Computed values

Calculations on GaCuBeSe3 in Cc (+0.5% biaxial strain in the (001) plane) with DFT-r2SCAN yield a mean atomic volume of 20.3 A^3/atom.
Calculations on FeB4 in Pnnm (+1.5% biaxial strain in the (001) plane) with M11-L yield a N(E) within ~0.2 eV of EF of 0.340 states/eV per atom.
Calculations on Y2Ba2S5 in Ima2 with PET-OMAD-S (machine-learned potential) yield a wavenumber of the lowest-lying optical phonon at the Brillouin zone centre (negative if imaginary) of 52.89 cm⁻¹.
Calculations on GaCsSe2 in Immm (at 8 GPa) with DFT-HSE06 yield a calculated band gap of 2.76 eV.
With DFT-r2SCAN, we obtain for Ga4CaO7 in C2/c (+2.4% uniaxial strain along [100]) a d_max from Ca to its first coordination shell of 2.406 Å and a strain averaged over the two transverse directions of -0.785 %.
With PET-OMat-S (machine-learned potential), we obtain for VPb2O4 in I4/mmm a mean atomic volume of 14.4 A^3/atom.
With DFT-r2SCAN, we obtain for ZrGe3O8 in C2/m an electron effective mass m* of 0.33 m_0.
With DFT-PBEsol, we obtain for CoLiRbSe2 in I-4m2 (remark: not the ground state) a N(E) within ~0.2 eV of EF of 0.595 states/eV per atom, a spin polarization near EF of -40.41 % and a highest spin moment of any atom of 2.040 μ_B.
With MACE-MPA-0 (machine-learned potential), we obtain for Mg6S5Se in C2/m a wavenumber of the lowest-lying optical phonon at the Brillouin zone centre (negative if imaginary) of 120.9 cm⁻¹.
With r2SCANh, we obtain for Mg3Zn3Se4Te2 in P3m1 a calculated band gap of 1.83 eV.
Calculations on ordered ZnS0.5Se0.25Te0.25 in Aem2 with DFT-PBEsol (remark: doubtful: it relaxed to a cell whose proportions differ from the given one's by over 8%) yield a ΔE relative to the I-42m configuration of -8.145 meV/atom.
Calculations on Ti3Si4C7 in R3m (+2.4% biaxial strain in the (0001) plane) with WC (remark: doubtful) yield an electron effective mass m* of 0.83 m_0.
With PET-OMat-S (machine-learned potential), we obtain for ZnAuCuPd2 in Cmcm a K0 of 142 GPa.
With BLYP, we obtain for C15 Zn2Zr in Fd-3m a N(E) within ~0.2 eV of EF of 1.255 states/eV per atom.
With DFT-r2SCAN, we obtain for ordered Ag4Al1.5Ga1.5 in Pm (Pm order with 67% unlike pairs) a mean atomic volume of 16.8 A^3/atom.
Calculations on ordered BaPdSe0.5S1.5 in C2 with DFT-r2SCAN yield a mean atomic volume of 26.6 A^3/atom.